Computed values

compound  symmetry  case  functional  result
(0 0 1) MgHg2CdSe4 surface  I-42m  -  r²SCAN  surface energy σ 0.17 J/m^2
Ho3GaO6  Cmc21  -  r²SCAN  shear modulus 72 GPa; Young's modulus E 188 GPa
ilmenite nickel titanium oxide  R-3  -  HSE06, on the structure from r2SCAN+U  electronic dielectric constant 5.15
Zr3Cd2O  P4_132  -  r2SCAN+rVV10  shear modulus 73 GPa; Young's modulus E 184 GPa
Zr3TiN4  R-3m  -  phonons alone in r2SCAN, at 300 K  r2SCAN electron mean free path at room temperature, including any spin-orbit correction 4.0 nm; phonon-limited electrical resistivity at room temperature (r2SCAN, including any spin-orbit correction) 21.77 μΩ cm
bismuth scandium oxide  C2/c  -  HSE  theoretical band gap 3.89 eV
permingeatite (Cu3SbSe4)  -  (1 0 2) facet  r²SCAN  WF 5.26 eV
Ni5Zn2Sn  I4/mmm  -  r²SCAN  net magnetization 0.00 μB per atom